{"compound": "hexagonal Ti₃Ni₃Ge₂Si", "space_group": "P6̄2m, No. 189", "method": "r2SCAN", "saturation magnetization [T]": 0.030, "spin polarization at EF [%]": -36}
{"compound": "monoclinic NiIr", "space_group": "Cm, No. 8", "method": "r2SCAN", "saturation magnetization [T]": 0.54, "spin polarization at EF [%]": -17}
{"compound": "hexagonal Ti₂Co₃Ge", "space_group": "P6₃/mmc, No. 194", "method": "r2SCAN", "saturation magnetization [T]": 0.085, "spin polarization at EF [%]": -26}
{"compound": "Zr2V17", "space_group": "R-3m", "method": "r2SCAN", "saturation magnetization [T]": 0.050, "spin polarization at EF [%]": 2}
{"compound": "monoclinic Rb₂CoBr₂F₂", "space_group": "C2/m, No. 12", "method": "r²SCAN+U+rVV10", "saturation magnetization [T]": 0.21}
{"compound": "C12H16N3O2", "space_group": "C2/c", "method": "r²SCAN+rVV10", "saturation magnetization [T]": 0.042}
{"compound": "orthorhombic Gd₂Al", "space_group": "Pnma, No. 62", "method": "r2SCAN", "saturation magnetization [T]": 2.19, "spin polarization at EF [%]": 32}
{"compound": "trigonal BaFePuO₆", "space_group": "P3̄1c, No. 163", "method": "r²SCAN+U", "saturation magnetization [T]": 0.49}
{"compound": "orthorhombic Sc₄Sn", "space_group": "Imma, No. 74", "method": "r2SCAN", "saturation magnetization [T]": 0.32, "spin polarization at EF [%]": 26}
{"compound": "monoclinic Na₃Tl₃RuO₈", "space_group": "C2/m, No. 12", "method": "r2SCAN", "saturation magnetization [T]": 0.11, "spin polarization at EF [%]": -100}
{"compound": "orthorhombic Zr₃Ti₂Cu₃", "space_group": "Immm, No. 71", "method": "r2SCAN", "saturation magnetization [T]": 0.039, "spin polarization at EF [%]": -21}
{"compound": "tetragonal Ti₄TaCo₅", "space_group": "P4/mmm, No. 123", "method": "r2SCAN", "saturation magnetization [T]": 0.47, "spin polarization at EF [%]": 66}
{"compound": "Cs3LiCd2F9", "space_group": "P-3m1", "method": "r2SCAN", "saturation magnetization [T]": 0.046, "spin polarization at EF [%]": -100}
{"compound": "monoclinic Cs₂PuV₃F₁₂", "space_group": "C2/m, No. 12", "method": "r²SCAN+U", "saturation magnetization [T]": 0.50, "spin polarization at EF [%]": 100}
{"compound": "rhombohedral CsCo₂PdBr₈", "space_group": "R3̄, No. 148", "method": "r²SCAN+U+rVV10", "saturation magnetization [T]": 0.17}
{"compound": "C9H12CuN4O6", "space_group": "P-1", "method": "r²SCAN+rVV10", "saturation magnetization [T]": 0.039}
{"compound": "rhombohedral Y₃Fe₂Co₇", "space_group": "R3̄m, No. 166", "method": "r2SCAN", "saturation magnetization [T]": 0.93, "spin polarization at EF [%]": -34}
{"compound": "Na2ScCrF8", "space_group": "Cmmm", "method": "r²SCAN+U", "saturation magnetization [T]": 0.22}
{"compound": "orthorhombic HfZrNiCu", "space_group": "Amm2, No. 38", "method": "r2SCAN", "saturation magnetization [T]": 0.079, "spin polarization at EF [%]": 26}
{"compound": "orthorhombic BaSn₂F₁₁", "space_group": "Cmmm, No. 65", "method": "r2SCAN", "saturation magnetization [T]": 0.044}
{"compound": "trigonal Fe₂Rh₃Cu", "space_group": "P3̄m1, No. 164", "method": "r2SCAN", "saturation magnetization [T]": 1.39, "spin polarization at EF [%]": -63}
{"compound": "orthorhombic Fe₃Rh₂Pt₃", "space_group": "Immm, No. 71", "method": "r2SCAN", "saturation magnetization [T]": 1.27, "spin polarization at EF [%]": -38}
{"compound": "triclinic NiBrCl₂", "space_group": "P1̄, No. 2", "method": "r²SCAN+U+rVV10", "saturation magnetization [T]": 0.24}
{"compound": "Fe2Ni6Ga", "space_group": "C2/m", "method": "r2SCAN", "saturation magnetization [T]": 1.11, "spin polarization at EF [%]": -54}